surface reaction HfBr₄* + SiH₃* → HfBr₃* + SiH₃Br* on an Si-terminated (210) slab of HfSi (axes b < c < a); RPBE//rev-vdW-DF2 (remark: this method puts whole depositions too far uphill); reaction energy (each species adsorbed separately): 0.27 eV
fluorine incorporated in place of oxygen in an amorphous oxide of In, Ga and Zn in the atomic ratio 2:1:2; r²SCAN (remark: a learned potential made the glass; not checked against measurements; some sites trap no further electrons; some of its traps are shallow in r2SCAN, and may ionise in a larger cell); standard deviation over sites of the transition level (+1/-1): 0.30 eV
zinc-blende GaAs [F-43m], As on Ga's site next to Be on Ga's site, charge 0, spin 1/2, about Cs symmetry, nucleus: As with 4 As at 2.52 to 2.58 Å, part of the defect, 2.58 Å from the atom with the most spin; PBEsol on HSE06 geometries (remark: the isotropic part lacks core polarization; in a test radical the isotropic part was over 25% off the all-electron value); isotropic ⁷⁵As hyperfine coupling a: 2312 MHz; axial ⁷⁵As hyperfine coupling b (A∥ = a + 2b): 1.35 MHz
alpha-Al₂O₃ [R-3c, No. 167], Hf_Al–C_O center, charge +1, atom: C with 1 O at 1.73 Å, 3 Al at 1.97 to 2.01 Å and 1 Hf at 2.17 Å, part of the defect; r2SCAN ΔSCF (remark: such values missed their lab check); initial-state part of the C 1s shift (relative to C on Al's site at charge +1): -7.79 eV
dissociation of adsorbed NH into adsorbed H and N on NH-covered Mo(321) (precoverage 14.4 nm⁻²), simulation cell of 1.11 nm² in the surface plane; harmonic transition-state theory on r2SCAN+rVV10//rev-vdW-DF2 (remark: the same calculation in rev-vdW-DF2 missed its lab check on clean surfaces' barriers; the layer rearranges into a higher form than its reference, and a lower one may exist; the search may have missed a lower arrangement of the layer); log10 of the forward rate constant in s⁻¹ (200 °C): 3.8; log10 of the forward rate constant in s⁻¹ (300 °C): 5.4; log10 of the forward rate constant in s⁻¹ (400 °C): 6.5; log10 of the backward rate constant in s⁻¹ (300 °C, per site at unit coverages): 0.4
InGaZnO₄ [P2/m, No. 10], Va_Zn–W_In center, with an ordered cation distribution, In sublattice site surrounded by 6 O at 2.19 Å on average, net spin moment 0 μB when the charge is +1 and 1 μB when it is 0; r²SCAN (remark: one charge would lose its carrier to a band; this method missed its lab check); transition level above valence band (+1/0): 1.98 eV; transition level below conduction band (+1/0): -0.19 eV
In-Ga-O in the amorphous phase (In:Ga at. ratio 1:2), O atom (bonded to 3 In; 3.40 Å from the defect) at an O vacancy (charge 0; the missing O was bonded to 1 In and 2 Ga; nearest metals Ga at 1.5 Å, In at 1.5 Å, Ga at 2.5 Å, Ga at 3.3 Å and In at 3.4 Å); HSE06 on r2SCAN geometries (remark: such values missed their lab check; a learned potential made the glass); quadrupole coupling C_Q of ¹⁷O: 5.00 MHz
Sb4 cluster adsorbed on clean MgO(100), unreacted adsorbed state; PBEsol (remark: the same calculation in r2SCAN+rVV10 missed its lab check); energy of the heaped or upright form less the flat-lying form: -1.35 eV
HfZrO₄ [Pc, No. 7], Va_Zr–Ta_Hf center, ordered alloy, lowest-energy configuration for each charge state; r²SCAN (remark: not checked against measurements); relaxation volume (charge -1, Fermi level at the valence band top): 1.0 Å³; relaxation volume (charge -1, Fermi level at the conduction band bottom): -1.1 Å³; slope of the formation energy with tensile biaxial strain in the (001) plane (charge -1, Fermi level at the valence band top): 115 meV/%; slope of the formation energy with tensile strain under uniaxial stress along [100] (charge -1, Fermi level at the valence band top): 87 meV/%
Si₂H₆ adsorbed on a bare In₀.₅Ga₀.₅As(110) slab, molecular adsorption, coverage 0.69 nm⁻²; rev-vdW-DF2//r2SCAN+rVV10 (remark: the same calculation in r2SCAN+rVV10 missed its lab check; the alloy is an ordered stand-in); adsorption energy (negative if bound): -0.50 eV
rhombohedral Bi₂Se₃, Clᵢ defect; DD-RSH-CAM (remark: the guest may have taken a host atom's site); distance from the Cl atom to its nearest neighbour, Bi (charge -1): 2.50 Å
amorphous In-Ga-Zn oxide (In:Ga:Zn = 2:1:3), O atom (bonded to 3 In and 1 Zn; 2.61 Å from the defect) at an O vacancy holding two H (charge 0; as two H on metals; the missing O was bonded to 4 In; nearest metals In at 2.2 Å, In at 2.3 Å, In at 2.4 Å, In at 2.8 Å and Zn at 3.0 Å); r²SCAN (remark: such values missed their lab check; a learned potential made the glass; the sign means little, as η is near 1); quadrupole coupling C_Q of ¹⁷O: -2.08 MHz; field-gradient asymmetry η: 0.98
the reaction AlCpCl2* → AlCpCl* + Cl* on Al/Cu-terminated η2-CuAl(001) (axes b < c < a); RPBE//rev-vdW-DF2 (remark: this method puts whole depositions too far uphill); reaction energy (each species adsorbed separately): 0.03 eV
amorphous In-Ga oxide (In:Ga = 2:1), In atom (bonded to 5 O; to 6 O without the defect; 3.71 Å from the defect) at interstitial H (charge -1; as H on metal; nearest metals Ga at 1.6 Å, In at 2.3 Å, In at 2.9 Å, In at 3.5 Å and In at 3.6 Å); r²SCAN (remark: such values missed their lab check, which had only other elements; a learned potential made the glass; usually not the lowest form at this charge; includes a lasting rearrangement of the glass); quadrupole coupling C_Q of ¹¹⁵In: 483 MHz; field-gradient asymmetry η: 0.23
the gas-phase dissociative electron attachment e⁻ + SbCl2(OiPr) → SbCl2 + OiPr⁻; ωB97M-V//ωB97X-D3(BJ) (remark: not checked against measurements); thermochemical threshold energy at 0 K: 1.44 eV
Zn:Hf₀.₅Zr₀.₅O₂ in the antipolar Pbca phase, 3.12 cation% Zn, with compensating V_O on 1.56% of O sites, epitaxially strained to the (001) plane of the polar phase at -2% biaxial strain, in its own lowest-energy orientation, single Zr₁₆Hf₁₅ZnO₆₃ SQS; r²SCAN (remark: not checked against measurements); shortest edge of the pseudocubic cell: 4.948 Å; middle edge of the pseudocubic cell: 5.155 Å; longest edge of the pseudocubic cell: 5.254 Å